DFT results

Formula & Space group & Case & Method & Result \\
\hline
Cu₂CdGeSeS₃ & Cm & - & r2SCAN & electron-phonon coupling λ with 0.1 holes per atom in r2SCAN 0.26; logarithmic mean energy of the phonons that couple with 0.1 holes per atom in r2SCAN 13.4 meV; superconducting temperature by anisotropic theory with 0.1 holes per atom in r2SCAN 0.0 K; superconducting temperature with 0.1 holes per atom in r2SCAN 0.0 K \\
Cs₂SnGe & I-4c2 & temperature: 300 & Boltzmann equation in r²SCAN & mean lattice thermal conductivity in r2SCAN at 300 K 0.19 W/(m K); lattice thermal conductivity in its worst direction at 300 K by the Boltzmann equation in r2SCAN 0.17 W/(m K); ratio of the best direction's lattice thermal conductivity to the worst's at 300 K by the Boltzmann equation in r2SCAN 1.22; mean width of the phonons, as a share of their frequency, at 300 K by the Boltzmann equation in r2SCAN 6.90 %; share of the lattice thermal conductivity that is tunnelling between modes at 300 K by the Boltzmann equation in r2SCAN 57.00 % \\
Cu3NiO4 & C2/m & - & r²SCAN+U & formation energy -0.84 eV/atom \\
Na₄Zn₃V₃O₁₂Cl & P-43n & - & r2SCAN & net magnetic moment 0.00 μB/atom \\
Mg2SnTe4 & I-4 & - & r²SCAN+rVV10 & shear modulus 14 GPa; Young's modulus 35 GPa \\
WFeSi(110) surface & F-43m & no spin & r2SCAN & surface energy 3.25 J/m2 \\
Ca2Pd6P & Fm-3m & - & PBEsol & formation energy -0.77 eV/atom \\
Ca₂TaNbO₄F₂ & Pma2 & temperature: 300, mass of: Nb, mass: 180.9 & Boltzmann equation in r²SCAN, with Nb's mass set to 180.9 & mean lattice thermal conductivity at 300 K by the Boltzmann equation in r2SCAN, with one element's mass changed 14.64 W/(m K); lattice thermal conductivity in its best direction at 300 K by the Boltzmann equation in r2SCAN, with one element's mass changed 20.38 W/(m K); lattice thermal conductivity in its worst direction at 300 K by the Boltzmann equation in r2SCAN, with one element's mass changed 3.83 W/(m K); ratio of the best direction's lattice thermal conductivity to the worst's at 300 K by the Boltzmann equation in r2SCAN, with one element's mass changed 5.32; mean lattice thermal conductivity with one isotope of each element at 300 K by the Boltzmann equation in r2SCAN, with one element's mass changed 14.97 W/(m K); mean width of the phonons, as a share of their frequency, at 300 K by the Boltzmann equation in r2SCAN, with one element's mass changed 0.93 % \\
Sc4As3Se & Pm-3m & spin-orbit: if heavy & r2SCAN & resistivity at 300 K of a square wire 8 nm wide in r2SCAN, with any correction for spin-orbit coupling 35.3 μΩ cm \\
Y₃BiMgSe₃ & Pm-3m & - & PBEsol & theoretical band gap 0.00 eV \\
ZnBeS₂ & P-4m2 & temperature: 300, grain: 20, mass of: Be, mass: 65.4 & Boltzmann equation in r²SCAN, with Be's mass set to 65.4 & mean lattice thermal conductivity in grains of 20 nm at 300 K by the Boltzmann equation in r2SCAN, with one element's mass changed 4.37 W/(m K) \\
LiCaVO4 & I-4 & - & r2SCAN & formation energy -2.84 eV/atom \\
LiCaH₃ & Pnma & - & r2SCAN & formation energy -0.57 eV/atom \\
orthorhombic PtGe & - & - & r2SCAN & density 13.53 g/cm³; energy above competing phases -32 meV/atom; cohesive energy 5.24 eV/atom; states at Fermi level 0.24 per eV per atom \\
HgBe₃I₄Br₄ & Cc & - & r2SCAN & shear modulus 1 GPa; Young's modulus 3 GPa \\
W₂ReC₃ & P-62c & - & r2SCAN & volume 10.2 Å³/atom \\
YMg₃Pd₄GeSb₃ & P-43m & - & r²SCAN+rVV10 & ratio of the second-greatest to the greatest of the three principal plasma energies 1; share of sunlight that a flat surface absorbs 46 %; transmittance of daylight through a film 10 nm thick 67 %; plasmonic quality −ε1/ε2 at 633 nm 0.07; reflectance at 633 nm 28 %; contrast of the reflectance between polarisations at 633 nm 0 points \\
zinc-blende GeSi & - & - & HSE06 & theoretical least direct gap 2.50 eV; density 3.91 g/cm³ \\
Ba₃ScBi₃ & C2/m & - & r2SCAN & formation energy -1.08 eV/atom \\
HgCdSi2As4 & I-4 & - & r2SCAN & formation energy -0.12 eV/atom \\
Cd₂Te₃O₈ & C2 & - & r2SCAN & formation energy -1.16 eV/atom \\
AgFeV₂O₇ & P-1 & - & r²SCAN+U & largest atomic moment 3.98 μB; magnetisation 0.00 T; lead of parallel spins over the best other order -4 meV per magnetic atom \\
CdZnS₂ & R3m & - & rev-vdW-DF2 & volume 22.5 Å³/atom \\
Mo₃SeS₅ & Pna2₁ & - & HSE06+D3 & theoretical band gap 1.20 eV \\